Calculations on KAlO2 [Fd-3m] with PBEsol yield a lowest q = 0 optical phonon frequency ν$_{opt}$ (minus sign if imaginary) of -178.0 cm-1, a mean high-frequency relative permittivity of 2.653, a polarization-averaged long-wavelength refractive index of 1.629 and a signed birefringence (n$_ε$ − n$_ω$) of 0.000. In experiments on it, the refractive index is 1.603 (cubic, single crystal, at 589 nm).
With SevenNet-l3i5 (machine-learned potential), we obtain for ScGaO$_3$ [R32] (-2.4% (0001) biaxial strain) (remark: without LO-TO splitting) a highest-frequency Γ mode without LO–TO splitting of 659 cm-1.
With PBEsol, we obtain for an ultrathin sheet of TaHfSe$_2$S$_2$ an E$_f$ of -1.2 eV/atom.
Calculations on GaNbC$_2$ [P6$_3$mc] with r2SCAN yield an E$_f$ of 0.2 eV/atom.